Computed values

We ran r2SCAN meta-GGA on CdO<sub>4</sub>PRb (P2<sub>1</sub>/m, monoclinic) and found that its rms atomic displacement of rubidium per Cartesian direction at 0 K is 0.052 angstrom, its rms atomic displacement of cadmium per Cartesian direction at 0 K is 0.042 angstrom, its rms atomic displacement of phosphorus per Cartesian direction at 0 K is 0.045 angstrom and its rms atomic displacement of oxygen per Cartesian direction at 0 K is 0.065 angstrom.

We ran r2SCAN + spin-orbit coupling on holes in Pd5GaAs (P4/mmm) (remark: The undoped crystal's own electrons and holes change the coefficient by 10 μV/K or more up to 10²⁰ per cm³ at 300 K, up to 10²¹ at 600 K and up to 10²¹ at 900 K, and the second set's often at heavier doping and lower temperature too. Those values hang on the overlap, and on giving electrons and holes the same relaxation time. r2SCAN can close a real gap) and found that its maximum PF/τ at room temperature is 1.2 ×10¹⁰ W/(m K² s), its maximum PF/τ at 600 K is 4.6 ×10¹⁰ W/(m K² s) and its maximum PF/τ at 900 K is 8.9 ×10¹⁰ W/(m K² s).